First-principles data

Crystal, Symmetry, Case, Method, Result, measured
GeS₂, "Pc, no. 7", "Te_S (site 7 of 12), 1 out of 24", HSE06, calculated widest gap near the Fermi level 2.967 eV; calculated gap between filled and empty levels 2.967 eV, undoped GeS2 (phase not stated): band gap = 3.4 eV
LaBiAl2O6, Imm2, "Ti substituting for Bi, 1 in 4", HSE06, calculated widest gap near the Fermi level 3.084 eV; calculated gap between filled and empty levels 3.084 eV; net spin moment of the cell 1 μB; largest spin moment on one atom 0.757 μB, -